First-principles data

## BaAl2Si2(101) slab (I4/mmm), t_film = 12.0 Å
LDA results
work function φ: 4.1 eV